Calculated properties

1. Al2 Cd2 Se6 Zn1 (No. 1): LDA (remark: doubtful: it includes the strain energy of another functional's geometry) energy of mixing ΔE_mix (reference states: Zn3Al2Se6 and Cd3Al2Se6, both in space group R3) 1.369 meV atom⁻¹